Calculated properties

Crystal, Symmetry, System, Theory, "Near-Fermi-level density of states (DOS, window half-width ≈ 0.4 eV) [states/eV per atom]"
InPd5Sc6, C2/m, "V_Sc^{0} center (next to 1 In, 7 Pd and 6 Sc), 24 atoms/cell", r2SCAN+SOC, 0.669